- 4H-carborundum in P6₃mc, V_{Si}–As_{Si} center, hexagonal and quasi-cubic Si sites, net spin 1 μB at charge -2 and 0 μB at charge -3, metastable configuration at charge -2: HSE06 + one-dimensional multiphonon theory (remark: the carrier changes its orbital on the way; such values missed their lab check badly, and real capture can be far faster) electron capture cross-section σn at 300 K via direct multiphonon emission, defect charge q = -2 before capture 2.7e-20 cm², electron capture cross-section σn at 150 K via direct multiphonon emission, defect charge q = -2 before capture 2.5e-21 cm², electron capture cross-section σn at 450 K via direct multiphonon emission, defect charge q = -2 before capture 7.7e-20 cm², direct multiphonon rate coefficient for electron capture at T = 300 K into the defect with initial charge q = -2 5.4e-13 cm³/s, activation energy of the electron capture cross-section near 300 K, charge state -2 0.07 eV
- Pca2₁ HfO₂ with Ga on 9.38% and V on 9.38% of the cation sites, zero stress, single Hf₂₆Ga₃V₃O₆₄ SQS, single domain, axis 1 ∥ long axis, axis 3 ∥ P (fluorite reference): LDA (remark: not checked against measurements) piezoelectric coefficient e31 -1.81 C m⁻², piezoelectric coefficient e32 -1.98 C m⁻², piezoelectric coefficient e15 -0.14 C m⁻², piezoelectric coefficient e24 0.82 C m⁻²
- gaseous Al(nPr)Cl2, name: dichloro(propyl)aluminium: binary-encounter-Bethe (BEB) theory on G0W0 levels//ωB97X-D3(BJ) (remark: not checked against measurements) electron-impact TICS at 12 eV 0.188 Å², electron-impact TICS at 15 eV 2.28 Å², electron-impact TICS at 20 eV 6.77 Å², electron-impact TICS at 30 eV 12.9 Å², electron-impact TICS at 50 eV 17.5 Å², electron-impact TICS at 70 eV 18.3 Å²
- Cl-terminated Si₀.₅Ge₀.₅(100)-(2×1) (one Cl per dimer atom), N atom (bonded to 2 C, and to Ge of the surface) of intact adsorbed pyridine, surface concentration Γ = 0.82 nm⁻²: r²SCAN+rVV10 (remark: one random arrangement of the alloy; a bond of the surface opens) length of the shortest nitrogen–carbon bond 1.34 Å, d_max(N–C) 1.35 Å, N–Ge bond length to the surface 2.00 Å, height z (z = 0 at the top heavy atom of the adsorbate-free surface) -0.2 Å
- α-quartz silicon(IV) oxide, Kᵢ–Sn_{Si} center, lowest formation energy configuration for each q: HSE06 (remark: depends on the cell's size; not checked against measurements) relaxation volume of the defect with charge +1, electron chemical potential at the VBM 39.8 Å^3, ΔV_rel (q = +1, EF = EC) 56.7 Å^3, slope of defect formation energy vs. (001) biaxial tensile strain, charge state +1, Fermi level at VBM -152 meV/%, strain derivative of the defect formation energy for uniaxial stress along [100] (tensile strain positive), charge state +1, EF at the VBM, minimum over defect orientations -101 meV/%, formation energy change per unit tensile strain under [100] uniaxial stress, highest value over orientations, q = +1, EF at the valence band maximum -30 meV/%
- Si₃Ge (space group P-4m2) in which N replaces 0.694% of the Si atoms (2.5×10²⁰ cm⁻³), ordered alloy, neutral dopants repeated periodically, site with 4 Si neighbors, r2SCAN lattice constants of the undoped host, site symmetry m (Cs), SOC neglected: LAK on r²SCAN geometries (remark: not checked against measurements; one dopant per cell can't show mixed charge states) host-band free-carrier density normalised to the dopant density 0.00
- W(CH₃)₆ + HCOOH → W(HCOO)(CH₃)₅ + CH₄ (gas-phase protonolysis): ωB97M-V//ωB97X-D3(BJ) (remark: this method missed its lab check on activation energies) ΔH‡(298 K) relative to separated reactants on the singlet surface 9.7 kJ mol⁻¹
- bare ZnO(101̄0) in the wurtzite structure, ordered monolayer of the phosphonic acid C10H6F17O3P (R-PO(OH)2 → RPO3H* + H*, R = 1H,1H,2H,2H-perfluorodecyl, H* on a surface anion), molecular coverage 1.99 nm⁻², 1 per periodic cell: optB88-vdW on rev-vdW-DF2 geometries (remark: this kind of calculation missed its lab check; such changes were mostly too negative) ΔΦ (vacuum level shift, no band bending) 0.47 eV
- reconstructed amorphous Al₂O₃ with OH, plus 0.9 HCl per nm², recoil ejection of AlCl from the surface, kick along the outward normal to the group fragment of 1 Al and 1 Cl as a whole, which has 4 Al-O bonds to the surface and whose Al lies 2.50 Å below the highest atom, 1.11 nm² cell at 0 K: r²SCAN molecular dynamics (remark: not checked against measurements; a weaker kick already tears the group apart; a learned potential made the glass; the threshold for a recoil of one of its atoms alone could be quite different) minimum recoil energy for ejection 20.0 eV, threshold recoil energy divided by the unrelaxed removal energy 1.61
- NiSi in Pnma, As-N pair (As on Si's site and N off-centre on a vacant Ni site), MnP type structure, 96-site supercell, 4.15 Å apart, on lattice sites 3.48 Å apart, sharing no host neighbours, N beside 3 Si and 1 Ni: r2SCAN change in relaxation volume upon pair formation -0.1 Å^3, max. displacement of a matrix atom 0.39 Å, net Bader charge of arsenic -0.11 e, d_min(As-Ni) 2.31 Å, displacement of As from the ideal lattice site 0.04 Å, net Bader charge of nitrogen -2.19 e
- Cl adsorbed on clean Si(111)-2×2 (adatom and rest-atom structure), 11.7 atoms/nm², in-plane supercell area: 1.53 nm2: r²SCAN+rVV10 (remark: a rebuilt layer, which a real surface needn't reach) avg. Bader partial charge, added Cl on 1 Si -0.75 e, mean bonded Cl-Si interatomic distance, added Cl attached to 1 Si 2.051 Å
- amorphous InGaZnO₄ with 6.9 OH groups/nm², Si atom (bonded to 2 H and 2 N, and to O of the surface) of intact adsorbed SiH2(NHtBu)2, surface concentration Γ = 0.43 nm⁻²: r²SCAN on r²SCAN+rVV10 geometries (remark: one small patch, and a learned potential made the glass; the surface is metastable, as it has a lower form; a bond of the surface opens) ground-state QTAIM charge of Si 2.97 e, Bader atomic charge q(Si) in the core-hole final state, hole charge counted 2.56 e, gain in QTAIM electron population of the adsorbate due to the core hole (exaggerates the charge transfer) 0.31